Task: estimate the r²SCAN result for tetragonal Cr$_8$Rh (space group I4/mmm, No. 139).
Answer: average atomic basin volume of chromium from Bader analysis 12.6 Å3 and average atomic basin volume of rhodium from Bader analysis 18.2 Å3

Q: What does r²SCAN give for monoclinic Ca$_3$HfZr$_2$N$_6$ (space group C2/m, No. 12)?
A: The Pugh ratio (K/G) is 1.30, the speed of sound (longitudinal) is 7.77 km/s, the transverse elastic wave velocity v$_t$ is 4.79 km/s, the Debye velocity is 5.28 km/s, the T$_D$ is 665 K and the κ$_{min}$ is 1.7 W/m-K.

Q: What does r²SCAN+rVV10 give for Ca4AsNTe (space group Cmcm)?
A: The average atomic basin volume of calcium from Bader analysis is 14.2 Å3, the average atomic basin volume of arsenic from Bader analysis is 47.0 Å3, the average atomic basin volume of nitrogen from Bader analysis is 18.4 Å3 and the average atomic basin volume of tellurium from Bader analysis is 48.2 Å3.

Q: What does r²SCAN give for hexagonal ScMn$_6$Sn$_6$ (space group P6/mmm, No. 191)?
A: The magnetic moment per atom is 0.00 μ_B/atom.

Q: What does r²SCAN give for monoclinic Ta$_2$IrPd$_6$ (space group C2/m, No. 12)?
A: The interband imaginary permittivity ε″ at 0.5 eV is 86, the interband imaginary permittivity ε″ at 0.75 eV is 53, the interband imaginary permittivity ε″ at 1 eV is 40, the interband imaginary permittivity ε″ at 1.25 eV is 38, the interband imaginary permittivity ε″ at 1.5 eV is 33 and the interband imaginary permittivity ε″ at 2 eV is 26.

Task: estimate the r²SCAN+U result for monoclinic CsCoHP$_3$O$_{10}$ (space group C2, No. 5).
Answer: hull distance 0.0 meV atom⁻¹ and crystallographic density D$_x$ 3.17 g/cm3

Q: What does r²SCAN give for orthorhombic La$_3$InGa (space group Fmmm, No. 69)?
A: The crystallographic density D$_x$ is 6.58 g/cm3.

Task: estimate the r²SCAN result for monoclinic Cs$_3$Ac(PO$_4$)$_2$ (space group P2$_1$/m, No. 11).
Answer: hull distance 0.0 meV atom⁻¹, atomisation energy per atom 5.30 eV atom⁻¹, crystallographic density D$_x$ 5.41 g/cm3 and heat of formation with spin-orbit effects included -2.794 eV atom⁻¹

Task: estimate the r²SCAN result for TaVCo (space group Amm2).
Answer: 5d orbital population per Ta atom (occupied states) 4.1, mean energy of the filled tantalum 5d states measured from the Fermi level -2.22 eV, 3d orbital population per V atom (occupied states) 4.0, mean energy of the filled vanadium 3d states measured from the Fermi level -1.88 eV, 3d orbital population per Co atom (occupied states) 7.8 and mean energy of the filled cobalt 3d states measured from the Fermi level -2.59 eV

Q: What does r²SCAN shifted to the HSE06 gap give for Nd(SO4)(OH) (space group P21/c)?
A: The n(0) is 1.73, the high-frequency dielectric constant ε$_∞$ is 2.99, the refractive index at 589 nm is 1.74, the static electronic birefringence is 0.016, the birefringence at a wavelength of 589 nm is 0.017 and the Abbe number is 68.

Q: What does r²SCAN give for orthorhombic LaNiPtAl$_5$ (space group Imm2, No. 44)?
A: The average atomic basin volume of lanthanum from Bader analysis is 22.6 Å3, the average atomic basin volume of nickel from Bader analysis is 28.8 Å3, the average atomic basin volume of platinum from Bader analysis is 36.9 Å3 and the average atomic basin volume of aluminum from Bader analysis is 10.9 Å3.

Task: estimate the r²SCAN result for orthorhombic Sc$_5$Bi$_2$ (space group Cmcm, No. 63).
Answer: total m$_s$ (with SOC) 0.65 μB per formula unit

Task: estimate the r²SCAN+rVV10 result for orthorhombic NiCoTe$_2$ (space group Ibam, No. 72).
Answer: ρλ along the worst axis 60.5 ×10⁻¹⁶ Ω m²

Q: What does r²SCAN give for monoclinic Y$_2$AuAl$_3$ (space group Cm, No. 8)?
A: The enthalpy of formation is -0.70 eV atom⁻¹.

Task: estimate the r²SCAN result for antimony-121 Mössbauer spectra of monoclinic FeSbO$_2$F$_2$ (space group C2/c, No. 15).
Answer: Sb isomer shift δ (vs. InSb) -4.41 mm/s, Sb quadrupole coupling constant 15.77 mm/s, electric field gradient V$_{zz}$ at Sb -36.0 ×10²¹ V/m² and electric field gradient asymmetry η at the antimony nucleus 0.33

Q: What does r²SCAN give for Ta2CoRh5 (space group Pbam)?
A: The N_5d(E$_F$) of Ta in states/(eV·Ta atom) is 0.21, the N_3d(E$_F$) of Co in states/(eV·Co atom) is 0.67 and the N_4d(E$_F$) of Rh in states/(eV·Rh atom) is 0.47.